r2SCAN run on WS₂O [P6/mmm, hexagonal] (remark: doubtful: the cell and its end members may not have kept one structure) finished: excess enthalpy over a mechanical mixture of P6/mmm WO₃ and P6/mmm WS₃ = -9.336 meV/atom